Computed values

UAg2Si2 [I4/mmm]
functional: MACE-MPA-0 (machine-learned potential)
volume per atom: 18.5 Å3/atom

ScZnBi [I4/mmm]
functional: r2SCAN-L
volume per atom: 23.4 Å3/atom